DFT results

| Formula | Space group | Case | Method | Density of states within about 0.4 eV of the Fermi level [states/eV per atom] | Spin polarisation near the Fermi level [%] | Net spin moment of the cell [μB] | Largest spin moment on one atom [μB] |
|---|---|---|---|---|---|---|---|
| iron palladium boride (Fe7PdB4) | Amm2, orthorhombic | far pair | DFT-HSE06 | 0.301 | -20.96 | 37.04 | 3.003 |